crystal & space group & system & method & result \\
\hline
Cu4Ag4PtRu5 & P-1 & - & SevenNet-l3i5 (machine-learned potential) & ΔEf 0.22 eV per atom \\
anti-ReO3 Cu3N & - & vanadium substitutional on Cu, 1 in 24 & BEEF-vdW & net spin magnetization integrated over the cell 2.013 Bohr magnetons; maximum site-projected spin moment 1.704 Bohr magnetons \\